formula & theory & remark & result \\
\hline
orthorhombic ZrSi$_2$(021)/orthorhombic ThS$_2$(001) & r²SCAN+rVV10 & this method failed a lab check: work of separation & work of separation 1.08 J m-2 \\
Ru(0001) on Si$_3$N$_4$(10$\bar{1}$0) (β-silicon nitride type) & r²SCAN+rVV10 & this method failed its lab check & work of separation 2.77 J m-2; effective work of adhesion min(W$_{sep}$, 2γ_metal) 2.77 J m-2; wetting angle θ 98 deg \\
cubic MgPd(100)/orthorhombic Si$_2$CN$_4$(100) & r²SCAN+rVV10 & this method failed a lab check: work of separation & work of separation 1.40 J m-2 \\
hexagonal NbSi$_2$(10$\bar{1}$0)/orthorhombic Sb$_2$Se$_3$(100) & r²SCAN+rVV10 & this method failed a lab check: work of separation & work of separation 1.46 J m-2 \\